DFT results

## tetragonal SrNbO3
r2SCAN results
ΔR between polarizations at 633 nm: 1 points

## trigonal intermetallic Ag2Sn (space group P-3m1)
r²SCAN+rVV10 results
magnetic moment per atom: 0.00 μ_B/atom

## 2H-MoS2 (space group P63/mmc)
r²SCAN+D4 results
calculated density: 4.84 g/cm3
ΔE vs. competing phases: -251 meV/atom
experiment: density = 5060 kg/m³ (hexagonal, 298 K)

## tetragonal NaHg2InTe4 (sodium mercury indium telluride) (space group I-4), temperature: 600, bands: hse06, carriers: holes, doping: 19
strained cells' levels (r²SCAN, without spin-orbit coupling) results
deformation potential constant for holes: 1.2 eV

## orthorhombic LaBiO4 (lanthanum bismuth oxide) (space group Cmc21)
r2SCAN results
theoretical direct gap Eg^dir: 1.48 eV

## tetragonal Ti5CN4 (space group I4/m)
r2SCAN results
magnetic moment per atom: 0.00 μ_B/atom

## rhombohedral LaFe3IrSb12 (lanthanum iron iridium antimonide) (space group R-3)
r2SCAN results
calculated density: 8.40 g/cm3
ΔE vs. competing phases: 35 meV/atom
atomization energy per atom: 3.51 eV per atom

## rhombohedral HfMoC2 (hafnium molybdenum carbide) (space group R-3m)
r2SCAN results
formation energy per atom: -0.53 eV per atom